Computed values

amorphous In-Ga oxide (In:Ga = 1:5), O atom (bonded to 3 Ga; 3.57 Å from the defect) at an O vacancy (charge +2; the missing O was bonded to 3 Ga; nearest metals Ga at 1.4 Å, Ga at 2.2 Å, Ga at 2.4 Å, Ga at 3.4 Å and Ga at 3.5 Å) | r²SCAN (remark: such values missed their lab check; a learned potential made the glass; the structure isn't a minimum in HSE06; includes a lasting rearrangement of the glass) | quadrupole coupling C_Q of ¹⁷O 5.82 MHz | field-gradient asymmetry η 0.39
non-crystalline In-Zn oxide of metal composition In:Zn = 1:2, O atom (bonded to 1 In and 3 Zn at 1.99 to 2.19 Å), non-defective cell, melt-quench realization 7 | r²SCAN (remark: such values missed their lab check; a learned potential made the glass) | quadrupole coupling C_Q of ¹⁷O 1.50 MHz | field-gradient asymmetry η 0.67
non-crystalline In-Ga oxide of metal composition In:Ga = 2:1, O atom (bonded to 3 In at 2.06 to 2.10 Å), non-defective cell, melt-quench realization 6 | HSE06 on r²SCAN geometries (remark: such values missed their lab check; a learned potential made the glass) | quadrupole coupling C_Q of ¹⁷O 5.34 MHz
amorphous In-Zn oxide (In:Zn = 5:1), O atom (bonded to 4 In and 1 Zn at 2.05 to 2.37 Å), defect-free, quenched sample 4 | r²SCAN (remark: such values missed their lab check; a learned potential made the glass; the sign means little, as η is near 1) | quadrupole coupling C_Q of ¹⁷O -1.77 MHz | field-gradient asymmetry η 0.94
amorphous In-Ga-Zn oxide (In:Ga:Zn = 1:2:1), O atom (bonded to 1 In and 2 Ga at 1.83 to 2.21 Å), defect-free, quenched sample 5 | HSE06 on r²SCAN geometries (remark: such values missed their lab check; a learned potential made the glass) | quadrupole coupling C_Q of ¹⁷O 4.70 MHz
amorphous multicomponent oxide with In, Ga and Zn cations in a mole ratio of 2:1:2, O atom (bonded to 2 In and 1 Zn; 2.98 Å from the defect) at an O vacancy holding one H (charge -1; as H on metal; the missing O was bonded to 3 In and 1 Zn; nearest metals In at 1.8 Å, In at 2.2 Å, Zn at 2.2 Å, In at 2.3 Å and Zn at 3.7 Å) | r²SCAN (remark: such values missed their lab check; a learned potential made the glass; it may ionize in a larger cell; metals trap two of the electrons, and in HSE06 such forms are almost never as stable as charge +1) | quadrupole coupling C_Q of ¹⁷O 4.08 MHz | field-gradient asymmetry η 0.15
amorphous Ga-Zn oxide (Ga:Zn = 1:2), O atom (bonded to 2 Ga and 1 Zn; 2.82 Å from the defect) at an O vacancy holding one H (charge +1; as H on metal; the missing O was bonded to 1 Ga and 3 Zn; nearest metals Ga at 1.8 Å, Zn at 2.0 Å, Zn at 2.3 Å, Zn at 3.1 Å and Ga at 3.4 Å) | LAK on r²SCAN geometries (remark: such values missed their lab check; a learned potential made the glass; includes a lasting rearrangement of the glass) | quadrupole coupling C_Q of ¹⁷O 4.66 MHz
amorphous In-Ga-Zn oxide (In:Ga:Zn = 2:3:1), O atom (bonded to 2 In and 1 Ga; 3.32 Å from the defect) at an O vacancy holding two H (charge +2; as one H on metal and a hydroxyl; the missing O was bonded to 1 In and 2 Ga; nearest metals Ga at 1.9 Å, In at 2.1 Å, Ga at 2.5 Å, In at 3.1 Å and Ga at 3.5 Å) | LAK on r²SCAN geometries (remark: such values missed their lab check; a learned potential made the glass) | quadrupole coupling C_Q of ¹⁷O 5.07 MHz
a-Ga2O3, O atom (bonded to 3 Ga; 3.51 Å from the defect) at an O vacancy with one H 2.1 Å away (charge -1; as H on metal; the missing O was bonded to 3 Ga; the metals nearest to the vacant site are Ga at 1.4 Å, Ga at 1.6 Å, Ga at 2.2 Å, Ga at 3.2 Å and Ga at 3.6 Å) | HSE06 on r²SCAN geometries (remark: such values missed their lab check; a learned potential made the glass; metals trap two of the electrons) | quadrupole coupling C_Q of ¹⁷O 5.01 MHz
amorphous In-Ga-Zn oxide (In:Ga:Zn = 3:2:1), O atom (bonded to 3 In and 1 Ga at 1.85 to 2.41 Å), defect-free, quenched sample 4 | HSE06 on r²SCAN geometries (remark: such values missed their lab check; a learned potential made the glass) | quadrupole coupling C_Q of ¹⁷O 2.67 MHz
amorphous multicomponent oxide with In, Ga and Zn cations in a mole ratio of 3:1:1, O atom (bonded to 2 In and 1 Ga at 1.83 to 2.20 Å), non-defective cell, melt-quench realization 7 | HSE06 on r²SCAN geometries (remark: such values missed their lab check; a learned potential made the glass) | quadrupole coupling C_Q of ¹⁷O 5.62 MHz
amorphous InGaZnO4 (cooled at 270 K/ps), O atom (bonded to 2 In and 2 Ga; 3.29 Å from the defect) at an O vacancy holding one H (charge -1; as H on metal; the missing O was bonded to 1 In, 1 Ga and 2 Zn; nearest metals Ga at 1.7 Å, Zn at 1.9 Å, In at 2.1 Å, Zn at 2.2 Å and Zn at 3.4 Å) | r²SCAN (remark: such values missed their lab check; a learned potential made the glass; metals trap two of the electrons, and in HSE06 such forms are almost never as stable as charge +1) | quadrupole coupling C_Q of ¹⁷O 2.57 MHz | field-gradient asymmetry η 0.71